Crystal & Symmetry & System & Functional & Remark & Result \\
\hline
Pd5Al2 & C2/c & Pt dopant on a Pd site (Pt_Pd) (12-fold site), 1 in 20 & vdW-DF3-opt2 & - & density of states within about 0.4 eV of the Fermi level 0.364 states/eV per atom \\
ScGaAl4N6 & P3m1 & O dopant on a N site (O_N) (site 2 of 6), 1 in 24 & TPSS & doubtful: it includes the strain energy of another functional's geometry & substitution energy -1.0 eV \\
ordered BaIn2.5Al1.5 & P-4m2 & - & WC & - & calculated band gap 0.0 eV \\
NaPdTl2F6 & I4/mmm & - & PBEsol & - & density of states within about 0.2 eV of the Fermi level 0.495 states/eV per atom \\